With r2SCAN+D3(BJ)-ATM, we obtain for GaSnB2 (R-3m) (at a pressure of 7.5 GPa) a volume of 12.6 Å³/atom.
With GFN1-xTB (tight binding), we obtain for Ge3Si2C3 (Pm) a density of states within about 0.2 eV of the Fermi level of 0.050 states/eV per atom.